DFT results

At the r2SCAN ΔSCF on HSE06 geometries level, the mean line of the regular Ga atoms inside the amorphous InGaZnO4 in a stack of amorphous SiO2 on amorphous InGaZnO4 (remark: one small model of the interface) shows a Ga 2p BE shift with respect to GaCl$_3$ vapour (energy zero: a-InGaZnO$_4$ valence band maximum for the solid, vacuum level for the vapour) of -10.38 eV.
According to PBEsol ΔSCF on HSE06 geometries, the mean line of the regular Ga atoms inside the GaN in a stack of pseudomorphic Al$_{0.5}$Ga$_{0.5}$N/GaN(0001) (remark: one small model of the interface; the alloy is an ordered stand-in) has a Ga 2p core-level shift vs. GaCl$_3$ gas (solid BE from the GaN VBM, gas BE from the vacuum level) of -10.23 eV.
According to HSE06 ΔSCF, the mean line of the regular Ga atoms inside the In0.5Ga0.5As in a stack of pseudomorphic In$_{0.5}$Al$_{0.5}$As/In$_{0.5}$Ga$_{0.5}$As(001) (remark: one small model of the interface; the alloy is an ordered stand-in) has a Ga 2p core-level shift vs. GaCl$_3$ gas (solid BE from the In$_{0.5}$Ga$_{0.5}$As VBM, gas BE from the vacuum level) of -9.55 eV.
At the PBEsol ΔSCF on HSE06 geometries level, the mean line of the regular Ga atoms inside the β-Ga2O3 in a stack of amorphous SiO$_2$ on (010) β-Ga$_2$O$_3$ (remark: one small model of the interface) shows a difference of the Ga 2p binding energy from that of gaseous GaCl3 (the solid's counted from the valence band maximum of β-Ga2O3, and the gas's from the vacuum level) of -10.48 eV.
At the HSE06 ΔSCF level, the mean line of the regular Ga atoms inside the Al0.25Ga0.75N in a stack of Al2O3 on Al0.25Ga0.75N(0001) (remark: one small model of the interface; the glass has partly ordered) shows a Ga 2p core-level shift vs. GaCl$_3$ gas (solid BE from the Al$_{0.25}$Ga$_{0.75}$N VBM, gas BE from the vacuum level) of -11.24 eV.
According to r2SCAN ΔSCF on HSE06 geometries, the mean line of the regular Ga atoms inside the amorphous InGaZnO4 in a stack of amorphous HfO2 on amorphous InGaZnO4 (remark: one small model of the interface) has a Ga 2p BE shift with respect to GaCl$_3$ vapour (energy zero: a-InGaZnO$_4$ valence band maximum for the solid, vacuum level for the vapour) of -10.42 eV.
At the HSE06 ΔSCF level, the mean line of the regular Ga atoms inside the GaN in a stack of Al2O3 on GaN(0001) (remark: one small model of the interface; the glass has partly ordered) shows a Ga 2p core-level shift vs. GaCl$_3$ gas (solid BE from the GaN VBM, gas BE from the vacuum level) of -11.11 eV.
According to r2SCAN ΔSCF on HSE06 geometries, the mean line of the regular Ga atoms inside the GaN in a stack of SiO$_2$ on the polar planes of GaN (remark: one small model of the interface) has a Ga 2p core-level shift vs. GaCl$_3$ gas (solid BE from the GaN VBM, gas BE from the vacuum level) of -10.52 eV.
According to HSE06 ΔSCF, the mean line of the regular Ga atoms inside the amorphous InGa3Zn2O8 in a stack of a-Al$_2$O$_3$/a-InGa$_3$Zn$_2$O$_8$ stack (remark: one small model of the interface) has a Ga 2p BE shift with respect to GaCl$_3$ vapour (energy zero: a-InGa$_3$Zn$_2$O$_8$ valence band maximum for the solid, vacuum level for the vapour) of -11.05 eV.
At the PBEsol ΔSCF on HSE06 geometries level, the mean line of the regular Ga atoms inside the amorphous InGa3Zn2O8 in a stack of a-HfO$_2$/a-InGa$_3$Zn$_2$O$_8$ stack (remark: one small model of the interface) shows a Ga 2p BE shift with respect to GaCl$_3$ vapour (energy zero: a-InGa$_3$Zn$_2$O$_8$ valence band maximum for the solid, vacuum level for the vapour) of -10.03 eV.
According to PBEsol ΔSCF on HSE06 geometries, the mean line of the regular Ga atoms inside the Al0.25Ga0.75As in a stack of pseudomorphic Al$_{0.25}$Ga$_{0.75}$As/GaAs(001) (remark: one small model of the interface; the alloy is an ordered stand-in; includes this model's interface dipole) has a Ga 2p core-level shift vs. GaCl$_3$ gas (solid BE from the GaAs VBM, gas BE from the vacuum level) of -9.10 eV.